Computed values

| compound | case | theory | formation energy per atom [eV/atom] |
|---|---|---|---|
| WC-type CrC | no spin | GGA-PBE | -0.03 |